Calculated properties

formula	symmetry	case	method	remark	ordinary RH at 295 K (H ∥ a, low-field limit, negative if electron-like) [×10⁻¹⁰ m³/C]	ordinary part of the weak-field Hall coefficient at 295 K for H//c (RH < 0 if electron-like) [×10⁻¹⁰ m³/C]	ordinary ⟨RH⟩ (295 K, B → 0, orientation average) [×10⁻¹⁰ m³/C]
Os2Al3	I4/mmm, tetragonal	r2SCAN structure	HSE06 + Boltzmann transport with a constant relaxation time	the same calculation in r2SCAN missed its lab check on Hall coefficients for a constant mean free path; so anisotropic that a polycrystal's value can lie far from the mean	2.64	4.87	3.39
MgPd5P	P4/mmm, tetragonal	r2SCAN structure	r2SCAN + Boltzmann transport with a constant mean free path	this method missed its lab check; the mean Hall coefficient's sign depends on the scattering that is assumed	5.68	0.191	3.85